Computed values

| formula | symmetry | theory | remark | D<sub>calc</sub> [g/cm³] | observed |
|---|---|---|---|---|---|
| U<sub>6</sub>Mn | I4/mcm | r2SCAN meta-GGA | - | 18 | density 17.4 g/cm³ (theoretical density) |
| Al2VO5 | Cmcm | r²SCAN+U | - | 3.82 | - |
| Ni<sub>3</sub>InAs | Pbcm | r2SCAN meta-GGA | - | 8.88 | - |
| CaPt2Ge2 | P4/nmm | r2SCAN meta-GGA | elastically unstable | 10.2 | - |
| Ba<sub>3</sub>PtO<sub>5</sub> | P4/mbm | r2SCAN meta-GGA | - | 7.08 | - |
| Cs<sub>2</sub>KIn<sub>3</sub>F<sub>12</sub> | R-3m | r2SCAN meta-GGA | - | 4.20 | - |
| Ba<sub>2</sub>SnTeSe<sub>5</sub> | Cmc2<sub>1</sub> | r²SCAN+rVV10 | - | 5.43 | - |
| YRh<sub>2</sub>Bi | P4/mmm | r2SCAN meta-GGA | - | 10.8 | - |
| boron monoselenide (BSe) | Fmm2 | r²SCAN+rVV10 | elastically unstable | 4.52 | - |
| InRh<sub>5</sub>S<sub>8</sub> | F-43m | r2SCAN meta-GGA | - | 5.80 | - |
| CdC<sub>10</sub>N<sub>2</sub>H<sub>8</sub>I<sub>2</sub> | Cmmm | r²SCAN+rVV10 | elastically unstable | 2.73 | - |
| Na<sub>2</sub>FeF<sub>6</sub> | I4/mmm | r²SCAN+U | - | 3.22 | - |
| Y4GaSn | C2/c | r2SCAN meta-GGA | - | 5.27 | - |
| La<sub>12</sub>Co<sub>6</sub>Ge | Im-3 | r2SCAN meta-GGA | - | 6.71 | - |
| Sc<sub>2</sub>Rh<sub>4</sub>Ga<sub>3</sub> | C2/m | r2SCAN meta-GGA | - | 8.68 | - |
| Tl3As2Br9 | Cm | r²SCAN+rVV10 | - | 5.66 | - |